* Al$_2$Au [Fm$\bar{3}$m, no. 225], Mo in solid solution, rich limits set by the pure elements or spontaneous vacancies, ignoring other compounds: RPBE on r²SCAN geometries (remark: the same calculation in r2SCAN missed its lab check; a moment differs between the k-meshes; may not be converged with the cell's size; this route is in doubt) equilibrium E$_a$ for Al-vacancy-assisted diffusion from the ground-state site, Au-rich 1.80 eV, equilibrium activation energy for diffusion by the Al vacancy mechanism, relative to its most stable site (Al-rich limit) 3.58 eV
* Al$_3$Ti [I4/mmm, no. 139], Nb in solid solution, rich limits set by the pure elements or spontaneous vacancies, ignoring other compounds: RPBE on r²SCAN geometries (remark: the same calculation in r2SCAN missed its lab check; this route is in doubt) equilibrium E$_a$ for Al-vacancy-assisted diffusion from the ground-state site, Ti-rich 2.89 eV, equilibrium activation energy for diffusion by the Al vacancy mechanism, relative to its most stable site (Al-rich limit) 5.48 eV
* Al$_3$Nb [I4/mmm, no. 139], Os in solid solution, rich limits set by the pure elements or spontaneous vacancies, ignoring other compounds: optB86b-vdW on r²SCAN geometries (remark: the same calculation in r2SCAN missed its lab check) equilibrium E$_a$ for Al-vacancy-assisted diffusion from the ground-state site, Nb-rich 2.71 eV, equilibrium activation energy for diffusion by the Al vacancy mechanism, relative to its most stable site (Al-rich limit) 5.18 eV
* RhAl [Pm-3m], dissolved Y, rich limits set by the pure elements or spontaneous vacancies, ignoring other compounds: optB86b-vdW on r²SCAN geometries (remark: the same calculation in r2SCAN missed its lab check; this route is in doubt) equilibrium E$_a$ for Al-vacancy-assisted diffusion from the ground-state site, Rh-rich 1.74 eV, equilibrium activation energy for diffusion by the Al vacancy mechanism, relative to its most stable site (Al-rich limit) 3.47 eV
* ScAl$_3$ [Pm$\bar{3}$m, no. 221], Re in solid solution, rich limits set by the pure elements or spontaneous vacancies, ignoring other compounds: optB86b-vdW on r²SCAN geometries (remark: the same calculation in r2SCAN missed its lab check) equilibrium activation energy for diffusion by the Al vacancy mechanism, relative to its most stable site (Al-rich limit) 3.70 eV, equilibrium E$_a$ for Al-vacancy-assisted diffusion from the ground-state site, Sc-rich 3.06 eV
* Al$_2$Cu [I4/mcm, no. 140], Cd in solid solution, rich limits set by the pure elements or spontaneous vacancies, ignoring other compounds: PBEsol on r²SCAN geometries (remark: the same calculation in r2SCAN missed its lab check; this route is in doubt) equilibrium E$_a$ for Al-vacancy-assisted diffusion from the ground-state site, Cu-rich 1.73 eV, equilibrium activation energy for diffusion by the Al vacancy mechanism, relative to its most stable site (Al-rich limit) 2.00 eV
* AlSc [Pm$\bar{3}$m, no. 221], Bi in solid solution, rich limits set by the pure elements or spontaneous vacancies, ignoring other compounds: r2SCAN (remark: this method missed its lab check; this route is in doubt) equilibrium E$_a$ for Al-vacancy-assisted diffusion from the ground-state site, Sc-rich 2.71 eV, equilibrium activation energy for diffusion by the Al vacancy mechanism, relative to its most stable site (Al-rich limit) 3.69 eV
* AlOs [Pm$\bar{3}$m, no. 221], Re in solid solution, rich limits set by the pure elements or spontaneous vacancies, ignoring other compounds: PBEsol on r²SCAN geometries (remark: the same calculation in r2SCAN missed its lab check) equilibrium E$_a$ for Al-vacancy-assisted diffusion from the ground-state site, Os-rich 7.30 eV, equilibrium activation energy for diffusion by the Al vacancy mechanism, relative to its most stable site (Al-rich limit) 8.97 eV
* AlRu [Pm$\bar{3}$m, no. 221], K in solid solution, rich limits set by the pure elements or spontaneous vacancies, ignoring other compounds: RPBE on r²SCAN geometries (remark: the same calculation in r2SCAN missed its lab check; this route is in doubt) equilibrium E$_a$ for Al-vacancy-assisted diffusion from the ground-state site, Ru-rich 5.07 eV, equilibrium activation energy for diffusion by the Al vacancy mechanism, relative to its most stable site (Al-rich limit) 8.88 eV